- MoReTe4, sheet: RPBE average DOS within approximately ±0.2 eV of the Fermi level 0.367 states/eV per atom
- CdAs2O6 (space group P-31m), +3% biaxial strain in the (0001) plane, other dimensions held: PBEsol calculated smallest direct gap 1.706 eV
- ordered Ge0.5Sn0.5Si2N4 (space group P1): SevenNet-l3i5 (machine-learned potential) bulk modulus B 214 GPa
- hexagonal La2O3 (space group P-3m1), at 9 GPa: PBE calculated smallest direct gap 3.971 eV; vs experiment: La2O3 (C-form, Ia-3): optical gap = 5.6 eV (film, onset of strong absorption, UV absorption edge)